Compound & Symmetry & Functional & Result \\
\hline
AgGe$_{2}$SiP$_{4}$ & Fmm2 & r2SCAN & field gradient Vzz (Ag) 3.92 ×10²¹ V/m²; field gradient's asymmetry (Ag) 0.67; field gradient Vzz (Ge) -1.40 ×10²¹ V/m²; field gradient's asymmetry (Ge) 0.96; quadrupole coupling size (Ge) 6.62 MHz; highest NQR line (Ge) 1.02 MHz \\
Ba2Zn2O2TeSe & P3m1 & r2SCAN & field gradient Vzz (Te) -9.54 ×10²¹ V/m²; field gradient's asymmetry (Te) 0.00; field gradient Vzz (Se) -15.9 ×10²¹ V/m²; field gradient's asymmetry (Se) 0.00 \\